{"formula": "zinc-blende AlP", "sg": "F-43m", "case": "Cu_i", "xc": "DD-RSH-CAM", "distance from the Cu atom to its nearest neighbour, P (charge +1) [Å]": 2.38}